DFT results

Ba2GaTe4 (P2_1/m) by DFT-r2SCAN → density of states within about 0.4 eV of the Fermi energy 0.081 states/eV per atom, largest normal-mode wavenumber at the simulation cell's Brillouin-zone center 219.7 cm⁻¹
SrCa3S4 (P4/mmm), under uniaxial strain of -1.5% in the [110] direction by DFT-r2SCAN → static dielectric constant κ 11.2